First-principles data

| crystal | case | functional | remark | surface stress along the 6.73 Å cell edge (tensile positive) [N/m] | surface stress component perpendicular to the 6.73 Å axis (positive in tension) [N/m] | absolute shear surface stress along the 6.73 Å lattice vector [N/m] |
|---|---|---|---|---|---|---|
| substrate-free Hf0.5Zr0.5O2 film 5 cation layers thick, cut parallel to the (-111) plane of the monoclinic P21/c crystal | interleaved Hf and Zr planes, top and bottom surfaces each with 6 H2O adsorbed per 44 Å² cell | r2SCAN+rVV10 | not checked against measurements | 1.61 | 1.07 | 0.25 |